Simulation summary

yttrium copper phosphide (YCu2P2) (space group P-3m1) by PBEsol -> bulk modulus K 117 GPa
Ca2Ni3 (space group P-3m1) by HSE06 -> bulk modulus K 42 GPa
L21 TiNi2In by PBEsol -> bulk modulus K 166 GPa
CaNiPt2Al2 (space group Cmmm) by MACE-MPA-0 (machine-learned potential) -> bulk modulus K 114 GPa